Calculated properties

[Mg(NO<sub>3</sub>)(H<sub>2</sub>O)<sub>5</sub>]⁺(aq) = [Mg(NO<sub>3</sub>)(OH)(H<sub>2</sub>O)<sub>4</sub>](aq) + H⁺(aq), ligand, in any protonation state: nitrate by ωB97M-V/SMD//B3LYP-D4 with no outer waters and a literature proton hydration energy (remark: this method missed its lab check; the method's mean absolute error on like measurements is 4.1 log units) -> pKa at 25 °C 11.0, standard Gibbs energy of reaction at 25 °C 62.5 kJ/mol
the aqueous equilibrium [Cr(NH2OH)(H2O)5]³⁺ ⇌ [Cr(NH2OH)(OH)(H2O)4]²⁺ + H⁺, ligand, in any protonation state: hydroxylamine by PBE0-D3(BJ)/SMD//B3LYP-D4 with no outer waters and a literature proton hydration energy (remark: the same calculation in ωB97M-V/SMD missed its lab check; the method's mean absolute error on like measurements is 4.1 log units) -> pKa at 25 °C -2.6
ionization of [Au(HSO<sub>4</sub>)(H<sub>2</sub>O)] in water to its conjugate base [Au(SO<sub>4</sub>)(H<sub>2</sub>O)]⁻ and H⁺, ligand, in any protonation state: sulfate by PBE0-D3(BJ)/SMD//B3LYP-D4 with no outer waters and a literature proton hydration energy (remark: the same calculation in ωB97M-V/SMD missed its lab check; the method's mean absolute error on like measurements is 4.1 log units) -> pKa at 25 °C -0.9
the aqueous equilibrium [Ru(C2H3O2)(H2O)5]⁺ ⇌ [Ru(C2H3O2)(OH)(H2O)4] + H⁺, ligand, in any protonation state: acetate by ωB97M-V/SMD//B3LYP-D4 with no outer waters and a literature proton hydration energy (remark: this method missed its lab check; the method's mean absolute error on like measurements is 4.1 log units) -> pKa at 25 °C 10.6, standard Gibbs energy of reaction at 25 °C 60.5 kJ/mol
aqueous-phase deprotonation reaction [Ru(C<sub>2</sub>H<sub>8</sub>N<sub>2</sub>)(H<sub>2</sub>O)<sub>4</sub>]²⁺ → [Ru(C<sub>2</sub>H<sub>8</sub>N<sub>2</sub>)(OH)(H<sub>2</sub>O)<sub>3</sub>]⁺ + H⁺, ligand, in any protonation state: ethylenediamine by ωB97M-V/C-PCM//B3LYP-D4 with no outer waters and a literature proton hydration energy (remark: the same calculation in ωB97M-V/SMD missed its lab check) -> pKa at 25 °C 10.2
[Zn(C<sub>10</sub>H<sub>13</sub>N<sub>2</sub>O<sub>8</sub>)]⁻ = [Zn(C<sub>10</sub>H<sub>12</sub>N<sub>2</sub>O<sub>8</sub>)]²⁻ + H⁺ (aqueous), ligand, in any protonation state: ethylenediaminetetraacetate by ωB97M-V/C-PCM//B3LYP-D4 with no outer waters and a literature proton hydration energy (remark: the same calculation in ωB97M-V/SMD missed its lab check) -> pKa at 25 °C 2.6
ionization of [Sn(C<sub>6</sub>H<sub>4</sub>O<sub>2</sub>)(OH)<sub>2</sub>(H<sub>2</sub>O)<sub>2</sub>] in water to its conjugate base [Sn(C<sub>6</sub>H<sub>4</sub>O<sub>2</sub>)(OH)<sub>3</sub>(H<sub>2</sub>O)]⁻ and H⁺, ligand, in any protonation state: catecholate by PBE0-D3(BJ)/SMD//B3LYP-D4 with no outer waters and a literature proton hydration energy (remark: the same calculation in ωB97M-V/SMD missed its lab check; the method's mean absolute error on like measurements is 4.1 log units) -> pKa at 25 °C 3.6
[Ce(C<sub>2</sub>H<sub>5</sub>O<sub>7</sub>P<sub>2</sub>)(H<sub>2</sub>O)<sub>6</sub>](aq) ⇌ [Ce(C<sub>2</sub>H<sub>4</sub>O<sub>7</sub>P<sub>2</sub>)(H<sub>2</sub>O)<sub>4</sub>]⁻(aq) + 2 H<sub>2</sub>O + H⁺(aq), ligand, in any protonation state: 1-hydroxyethane-1,1-diphosphonate by r2SCAN-D4/SMD//B3LYP-D4 with 12 explicit outer waters (remark: the same calculation in ωB97M-V/SMD missed its lab check; the method's mean absolute error on like measurements is 2.6 log units; Ce's f orbital was held fixed, which can move it by several kJ/mol) -> pKa at 25 °C 4.1
deprotonation of aqueous [Au(C<sub>3</sub>H<sub>4</sub>N<sub>2</sub>)(H<sub>2</sub>O)<sub>3</sub>]³⁺ to give [Au(C<sub>3</sub>H<sub>4</sub>N<sub>2</sub>)(OH)(H<sub>2</sub>O)<sub>2</sub>]²⁺ and H⁺, ligand, in any protonation state: pyrazole by DLPNO-CCSD(T)/CBS//B3LYP-D4 plus ωB97M-V/SMD solvation with no outer waters and a literature proton hydration energy (remark: the same calculation in ωB97M-V/SMD missed its lab check; the method's mean absolute error on like measurements is 4.4 log units) -> pKa at 25 °C -18.1
[Co(C<sub>3</sub>H<sub>3</sub>O<sub>4</sub>)(H<sub>2</sub>O)<sub>5</sub>]²⁺ = [Co(C<sub>3</sub>H<sub>2</sub>O<sub>4</sub>)(H<sub>2</sub>O)<sub>4</sub>]⁺ + H<sub>2</sub>O + H⁺ (aqueous), ligand, in any protonation state: malonate by ωB97M-V/SMD//B3LYP-D4 with no outer waters and a literature proton hydration energy (remark: this method missed its lab check; the method's mean absolute error on like measurements is 4.1 log units) -> pKa at 25 °C -7.8, standard Gibbs energy of reaction at 25 °C -44.7 kJ/mol
aqueous-phase deprotonation reaction [Co(C<sub>5</sub>H<sub>7</sub>O<sub>2</sub>)(H<sub>2</sub>O)<sub>4</sub>]²⁺ → [Co(C<sub>5</sub>H<sub>7</sub>O<sub>2</sub>)(OH)(H<sub>2</sub>O)<sub>3</sub>]⁺ + H⁺, ligand, in any protonation state: acetylacetonate by ωB97M-V/SMD//B3LYP-D4 with no outer waters and a literature proton hydration energy (remark: this method missed its lab check; the method's mean absolute error on like measurements is 4.1 log units) -> pKa at 25 °C -1.3, standard Gibbs energy of reaction at 25 °C -7.5 kJ/mol
reaction [La(C<sub>6</sub>H<sub>4</sub>O<sub>2</sub>)(H<sub>2</sub>O)<sub>7</sub>]⁺ ⇌ [La(C<sub>6</sub>H<sub>4</sub>O<sub>2</sub>)(OH)(H<sub>2</sub>O)<sub>4</sub>] + 2 H<sub>2</sub>O + H⁺ in aqueous solution, ligand, in any protonation state: catecholate by ωB97M-V/SMD//B3LYP-D4 with no outer waters and a literature proton hydration energy (remark: this method missed its lab check; the method's mean absolute error on like measurements is 4.1 log units) -> pKa at 25 °C 11.7, standard Gibbs energy of reaction at 25 °C 67.0 kJ/mol